[DFT (r2SCAN)] Si3GeO8 in Pmmm, +1% uniaxial strain along [100]: direction-averaged hole mass mh (harmonic mean) = 1.253 m₀, E(ε) − E(0) = 1.376 meV per atom, longitudinal stress in uniaxial tension (+) or compression (−) = 5.733 GPa